First-principles data

Compound; Space group; Case; Theory; Remark; Result
ScGe2 (001); Cmcm, No. 63; slab thickness = 7.6 Å; r2SCAN; -; γ_surf 1.15 J/m2
NbVAs2Te2; C2/c, No. 15; -; HSE06; -; net magnetic moment μ 0.29 μ_B/atom
Be3ZnCd2Se3Te3 (10-10); P31m, No. 157; slab thickness = 6.1 Å; PBEsol; -; γ_surf 0.37 J/m2
SrAl (11-20); R-3m, No. 166; slab thickness = 6.7 Å; PBEsol; -; DOS within ~0.2 eV of E_F 0.884 states/eV per atom
CrCo2Zn2; I4/mmm; neutral H interstitial, 25-atom cell, from the pure elements; r2SCAN+rVV10; -; ΔE_f 0.18 eV
Y3RhPd2Sn3 (10-10); P-62m, No. 189; slab thickness = 19.5 Å; PET-OMat-S (machine-learned potential); -; γ_surf 1.13 J/m2
Rb2VF2Cl4; C2/m, No. 12; -; r2SCAN; -; maximum site-projected spin moment 0.799 Bohr magnetons
Au3Zn8; C2/m; -; r2SCAN; -; cell volume per atom 14.8 Å^3/atom
TaTi3Si2Ge2; Pmm2; neutral Ta-on-Ge antisite (site 1 of 2), 32-atom cell, from the pure elements; PET-OMAD-S (machine-learned potential); -; ΔE_f 0.71 eV
MgHg2ZnS4; R3m; Au substituting for Zn, 1 in 4; HSE06; doubtful; net spin magnetization integrated over the cell 1 Bohr magnetons
Ti8GaC4; C2/m, No. 12; manganese-for-titanium substitution (site 2 of 2), 1 out of 16; r2SCAN+rVV10; -; DOS within ~0.4 eV of E_F 0.571 states/eV per atom
ZrNi2Si2; I4/mmm, No. 139; iron-for-silicon substitution, 1 out of 10; r2SCAN; -; "DOS within ~0.4 eV of E_F 0.614 states/eV per atom; spin polarization ratio near the Fermi energy -0.37 %; net spin magnetization integrated over the cell 2.146 Bohr magnetons; maximum site-projected spin moment 2.386 Bohr magnetons"